Computed values

m-ZrO₂, La–Hf complex (La_Zr–Hf_Zr) by DFT-HSE06 (remark: the host may rearrange around Hf_Zr–La_Zr(+1)) → (+2/+1) defect level above the top of the valence band 0.28 eV, (+2/+1) defect level below the bottom of the conduction band 4.93 eV, (+1/0) defect level above the top of the valence band 0.34 eV, donor ionization energy (+1/0) 4.87 eV
rhombohedral SbI₃ (R3̄), Zr-for-Sb substitution (Zr_Sb) by DFT-HSE06 (remark: further charges may be stable) → (+1/-1) defect level above the top of the valence band 1.82 eV, (+1/-1) defect level below the bottom of the conduction band 0.80 eV, (-1/-2) defect level above the top of the valence band 2.06 eV, (-1/-2) defect level below the bottom of the conduction band 0.55 eV, (-2/-3) defect level above the top of the valence band 2.36 eV, (-2/-3) defect level below the bottom of the conduction band 0.25 eV
alpha-Al₂O₃, Zn–N complex (Zn_Al–N_O) by PBE0 → (+2/0) defect level above the top of the valence band 2.04 eV, acceptor ionization energy (0/-1) 2.43 eV, (-1/-2) defect level above the top of the valence band 4.16 eV
MgP₂O₆ (C2/c), C-for-O substitution (C_O), Wyckoff position 8f (0.08, 0.11, 0.15) by DFT-HSE06 → (+2/+1) defect level above the top of the valence band 1.52 eV, (+2/+1) defect level below the bottom of the conduction band 6.22 eV, (+1/0) defect level above the top of the valence band 2.25 eV, donor ionization energy (+1/0) 5.49 eV, acceptor ionization energy (0/-1) 4.03 eV, (0/-1) defect level below the bottom of the conduction band 3.71 eV
ordered MoSe₀.₅S₁.₅ (P3m1), H interstitial (Hᵢ) by DD-RSH-CAM → (+1/0) defect level above the top of the valence band 1.13 eV, donor ionization energy (+1/0) 0.07 eV
zinc-blende GaP (F-43m), Si on Ga's site next to a vacancy of Ga by DFT-HSE06 (remark: Si_Ga–v_Ga can rearrange into a lower defect) → (+1/0) defect level above the top of the valence band 0.10 eV, donor ionization energy (+1/0) 2.14 eV, acceptor ionization energy (0/-1) 0.56 eV, (0/-1) defect level below the bottom of the conduction band 1.67 eV, (-1/-2) defect level above the top of the valence band 0.85 eV, (-1/-2) defect level below the bottom of the conduction band 1.39 eV
CsBaB₃O₆ (P321), O vacancy (V_O), at (x, y, z) = (0.09, 0.5, 0.7), Wyckoff 6g by DD-RSH-CAM (remark: further charges may be stable) → (+2/0) defect level above the top of the valence band 4.76 eV, (+2/0) defect level below the bottom of the conduction band 3.45 eV
TlLaGeSe₄ (Pbca), N-for-Se substitution (N_Se), direct coordinates 0.09 0.66 0.7, Wyckoff symbol 8c by DFT-HSE06 → (+1/-1) defect level above the top of the valence band 0.32 eV, (+1/-1) defect level below the bottom of the conduction band 1.67 eV
BaBe2Si2O7 (Pmn21), Si on Be's site by r2SCAN with HSE06 band edges (remark: further charges may be stable) → (+2/0) defect level above the top of the valence band 5.22 eV, (+2/0) defect level below the bottom of the conduction band 2.42 eV, (0/-2) defect level above the top of the valence band 6.60 eV, (0/-2) defect level below the bottom of the conduction band 1.04 eV
Sr₂NbN₃ (C2/c), Nb-on-Sr antisite (Nb_Sr), Wyckoff position 8f (0.23, 0.12, 0.42) by DFT-HSE06 → (+3/+2) defect level above the top of the valence band 2.12 eV, (+3/+2) defect level below the bottom of the conduction band 1.24 eV, (+2/+1) defect level above the top of the valence band 2.40 eV, (+2/+1) defect level below the bottom of the conduction band 0.96 eV, (+1/0) defect level above the top of the valence band 2.69 eV, donor ionization energy (+1/0) 0.67 eV
La₂O₂Se (P3̄m1), N-for-O substitution (N_O) by DFT-HSE06 → acceptor ionization energy (0/-1) 0.73 eV, (0/-1) defect level below the bottom of the conduction band 2.65 eV
ordered BeGeAs₀.₅P₁.₅ (C2), C-for-P substitution (C_P), at (0, 0.78, 0.5) on the 2b Wyckoff position by r2SCAN with HSE06 band edges → acceptor ionization energy (0/-1) 0.04 eV, (0/-1) defect level below the bottom of the conduction band 1.45 eV
Mg2CdS3 (Fdd2), Ni on Mg's site, site 8a at 0 0 0 by r2SCAN with HSE06 band edges (remark: further charges may be stable) → (+1/0) defect level above the top of the valence band 0.87 eV, donor ionization energy (+1/0) 2.70 eV, acceptor ionization energy (0/-1) 3.00 eV, (0/-1) defect level below the bottom of the conduction band 0.58 eV
wurtzite-stannite Cu₂MgSiS₄, S vacancy (V_S), position 2a, x/a = 0, y/b = 0.36, z/c = 0.89 by DFT-HSE06 (remark: further charges may be stable) → (+2/0) defect level above the top of the valence band 0.33 eV, (+2/0) defect level below the bottom of the conduction band 2.74 eV, acceptor ionization energy (0/-1) 2.31 eV, (0/-1) defect level below the bottom of the conduction band 0.75 eV, (-1/-2) defect level above the top of the valence band 2.68 eV, (-1/-2) defect level below the bottom of the conduction band 0.38 eV
Nb₂O₅ (P1), H interstitial (Hᵢ) by r2SCAN with HSE06 band edges → (+1/0) defect level above the top of the valence band 3.04 eV, donor ionization energy (+1/0) 0.01 eV
orthorhombic LaLuO₃, Zr-for-La substitution (Zr_La) by DFT-HSE06 → (+1/0) defect level above the top of the valence band 4.86 eV, donor ionization energy (+1/0) 1.51 eV, (-2/-3) defect level above the top of the valence band 5.67 eV, (-2/-3) defect level below the bottom of the conduction band 0.69 eV